| crystal | symmetry | case | method | distance from the Y atom to its nearest neighbour, Te (charge 0) [Å] | displacement of the Y atom from the lattice site (charge 0) [Å] |
|---|---|---|---|---|---|
| rhombohedral Bi2Te3 | R-3m | Y on Bi's site | DD-RSH-CAM | 3.08 | 0.17 |